Computed values

| Compound | Symmetry | Theory | Largest atomic moment [μB] | Magnetisation [T] | Size of the spin polarisation at Fermi level [%] | Lead of parallel spins over the best other order [meV per magnetic atom] |
|---|---|---|---|---|---|---|
| Fe2Se3 | No. 59 | PBE | 2.54 | 0.00 | 0.0 | -185 |